compound; space group; system; method; result
CsKSeS; P3m1; -; MACE-MPA-0 (machine-learned potential); lowest optical phonon at the zone centre (negative if imaginary) 65.06 cm⁻¹
Nb3Ge5As; C2; -; PET-MAD-S 1.6 (machine-learned potential); lowest optical phonon at the zone centre (negative if imaginary) 124.0 cm⁻¹
Al3B2N4Sb; R3m; -; MACE-MPA-0 (machine-learned potential); lowest optical phonon at the zone centre (negative if imaginary) 37.11 cm⁻¹
Sc2PbTiO6; R3; +1.2% (0001) biaxial strain; r²SCAN; "lowest optical phonon at the zone centre (negative if imaginary) 76.92 cm⁻¹; mean electronic relative permittivity 5.590; long-wavelength refractive index (mean over directions) 2.364; birefringence (extraordinary less ordinary index) -0.097"
Mo2IrRh; Pmm2; -; PET-OMat-S (machine-learned potential); lowest optical phonon at the zone centre (negative if imaginary) 106.3 cm⁻¹
In3AlSb4; Pm; -; MACE-MPA-0 (machine-learned potential); lowest optical phonon at the zone centre (negative if imaginary) 33.80 cm⁻¹
Ti2SiGeO8; I-4m2; -; r²SCAN; lowest optical phonon at the zone centre (negative if imaginary) 134.3 cm⁻¹
Mg2Ga2S2Se3; P-3m1; -; LDA; lowest optical phonon at the zone centre (negative if imaginary) 34.56 cm⁻¹